First-principles data

Calculations on an ordered monolayer of the amine C4H11N (R-NH2 → RNH2*, R = butyl) on adsorbate-free Al(111) surface (4.84 molecules per nm², 1 per cell) with rev-vdW-DF2 (remark: this kind of calculation missed its lab check; such changes were mostly too negative; a thicker slab binds a little more weakly; its size may be too small, as electrons can leak through the layer) yield a work function change upon coating of -2.66 eV.

Calculations on the removal of one surface atom as NH3(g) on GaN(10-10) passivated by one NH2 on each outermost Ga and one H on each outermost N, with 6.1 HF per nm² adsorbed (0.99 nm² cell) with HSE06//r2SCAN+rVV10 (remark: not checked against measurements; an upper bound) yield an energy of removal at the most favourable site found, using surface ligands where any are needed of 0.41 eV.